Within PET-MAD-S 1.6+D3(BJ) (machine-learned potential), ordered Rb2Se0.5S0.5 (P4/mmm) is found to have an alloy formation enthalpy from the Fm-3m parent compounds Rb2Se and Rb2S of 2.895 meV per atom.